DFT results

beryllium diphosphide (space group P2_1/c, No. 14), Cu_i[0] center, supercell of 24 atoms, under beryllium-rich conditions
functional: HSE06
formation enthalpy: 1.81 eV

Pd3AgCu2 intermetallic (space group P-3m1, No. 164), Pd_Ag[0] center, 54-atom supercell, elemental reference states
functional: vdW-DF3-opt2
remark: doubtful: it includes the strain energy of another functional's geometry
formation enthalpy: -0.07 eV

ordered In0.75Ga0.25As0.75Sb0.25 (space group R3m, No. 160), V_Ga[0] center, 32-atom supercell, elemental reference states
functional: PET-MAD-S 1.6 (machine-learned potential)
formation enthalpy: 2.94 eV

Ba4SrSn3O12 (barium strontium tin oxide) (space group Im-3m, No. 229), Ba_i[0] center, 40-atom supercell, elemental reference states
functional: PBEsol
formation enthalpy: -0.28 eV

WMo2VS8 (tungsten molybdenum vanadium sulfide) (space group P-6m2, No. 187), O_i[0] center, 36-atom supercell, elemental reference states
functional: rVV10
formation enthalpy: 0.74 eV

NaZr2AsTe2 (space group R-3m), neutral As vacancy, 24-atom cell, from the pure elements
functional: r2SCAN
formation enthalpy: 4.31 eV

Mg6RhAg (space group I4/mmm), neutral Rh-on-Mg antisite (13-fold site), 72-atom cell, from the pure elements
functional: r2SCAN
remark: doubtful
formation enthalpy: 0.10 eV

Y4AuGaO (space group P21/m), neutral Ga-on-Y antisite (next to 1 O), 28-atom cell, from the pure elements
functional: HSE06
remark: doubtful: it includes the strain energy of another functional's geometry
formation enthalpy: 1.48 eV

IrAu2Zn5 intermetallic (space group C2/m, No. 12), B_i[0] center, 32-atom supercell, elemental reference states
functional: HSE06
remark: doubtful: it includes the strain energy of another functional's geometry
formation enthalpy: 1.44 eV

Y2ZnIn intermetallic (space group Fm-3m, No. 225), H_i[0] center, 32-atom supercell, elemental reference states
functional: PBEsol
formation enthalpy: -0.21 eV

NaAuPbSe2 (sodium gold lead selenide) (space group P-1, No. 2), Au_i[0] center, 30-atom supercell, elemental reference states
functional: SevenNet-l3i5 (machine-learned potential)
formation enthalpy: 0.66 eV

RuPtNi2Al4 intermetallic (space group P4/mmm, No. 123), V_Ni[0] center (site 1 of 2), 32-atom supercell, elemental reference states
functional: r2SCAN+rVV10
formation enthalpy: 0.74 eV

MnZnTi2O6 (manganese zinc titanium oxide) (space group R3, No. 146), Zn_Ti[0] center (site 2 of 2), 40-atom supercell, elemental reference states
functional: r2SCAN
formation enthalpy: 5.45 eV

La8Ir3Te4Se (space group R-3m, No. 166), Ir_Te[0] center (site 2 of 2), 32-atom supercell, elemental reference states
functional: r2SCAN
formation enthalpy: 3.70 eV

In4Al2N3P3 (space group Cm, No. 8), V_N[0] center (2-fold site), 36-atom supercell, elemental reference states
functional: PET-OMat-S (machine-learned potential)
formation enthalpy: 1.97 eV

LaAg4Zn8 (space group C2/m), neutral Zn interstitial, 26-atom cell, from the pure elements
functional: HSE06
remark: doubtful: it includes the strain energy of another functional's geometry
formation enthalpy: -0.30 eV

skutterudite LaPt4Ge12, Ge_Pt[0] center, 34-atom supercell, elemental reference states
functional: r2SCAN
formation enthalpy: 1.68 eV

ordered YSc1.5In0.5N3 (space group C2, No. 5), V_Sc[0] center (site 3 of 3), 36-atom supercell, elemental reference states
functional: LDA
remark: doubtful: it includes the strain energy of another functional's geometry
formation enthalpy: 9.43 eV

Ti5Co4Pd (space group P4/mmm), neutral Co vacancy (site 1 of 2), 40-atom cell, from the pure elements
functional: PBEsol
formation enthalpy: 1.33 eV

AgFeS2 (space group I-42d), neutral S-on-Ag antisite, 40-atom cell, from the pure elements
functional: r2SCAN-L
remark: doubtful: it includes the strain energy of another functional's geometry
formation enthalpy: 1.34 eV

Mg2GeO4 (space group R-3), neutral Mg vacancy (site 1 of 2), 42-atom cell, from the pure elements
functional: BEEF-vdW
remark: doubtful: it includes the strain energy of another functional's geometry
formation enthalpy: 9.34 eV

Rh3Pt intermetallic (space group P6_3/mmc, No. 194), Rh_Pt[0] center, supercell of 24 atoms, under platinum-rich conditions
functional: vdW-DF3-opt1
remark: doubtful: it includes the strain energy of another functional's geometry
formation enthalpy: -0.05 eV

ordered Cs0.5K0.5O (space group C2/c, No. 15), V_K[0] center, 32-atom supercell, elemental reference states
functional: PBEsol
remark: doubtful: the cell's symmetry or starting geometry may have kept it from a lower structure
formation enthalpy: 1.94 eV

PdAg3 intermetallic (space group P6_3/mmc, No. 194), Pd_Ag[0] center, supercell of 24 atoms, under palladium-rich conditions
functional: r2SCAN+SOC
remark: doubtful: it includes the strain energy of another functional's geometry
formation enthalpy: -0.05 eV

YbMn2Ge2 (ytterbium manganese germanide) (space group I4/mmm, No. 139), V_Ge[0] center, 25-atom supercell, elemental reference states
functional: r2SCAN
remark: doubtful: it includes the strain energy of another functional's geometry
formation enthalpy: 2.35 eV

InGa5AlSb7 (indium gallium aluminum antimonide) (space group Cm, No. 8), V_Sb[0] center (site 4 of 7), 28-atom supercell, elemental reference states
functional: LDA
remark: doubtful: it includes the strain energy of another functional's geometry
formation enthalpy: 2.61 eV

Pt2Pd5 intermetallic (space group C2/m, No. 12), V_Pt[0] center, supercell of 28 atoms, under palladium-rich conditions
functional: PBEsol
formation enthalpy: 1.39 eV

ordered In0.625Al0.375As (space group Cm, No. 8), V_As[0] center (site 5 of 8), 32-atom supercell, elemental reference states
functional: PET-MAD-S 1.6 (machine-learned potential)
formation enthalpy: 3.07 eV

CaSiF6 (space group R-3), neutral Ca vacancy, 32-atom cell, from the pure elements
functional: r2SCAN+D3(BJ)-ATM
formation enthalpy: 15.72 eV

Nb3CN2 (space group R32, No. 155), V_Nb[0] center (site 1 of 2), 48-atom supercell, elemental reference states
functional: r2SCAN+rVV10
formation enthalpy: 3.68 eV

NaBiHf2O6 (sodium bismuth hafnium oxide) (space group Imm2, No. 44), V_O[0] center (site 1 of 3), 30-atom supercell, elemental reference states
functional: r2SCAN
formation enthalpy: 6.17 eV

HfPtS4 (space group P-3m1), neutral S-on-Pt antisite, 24-atom cell, from the pure elements
functional: HSE06+D3(BJ)
remark: doubtful: it includes the strain energy of another functional's geometry
formation enthalpy: 3.24 eV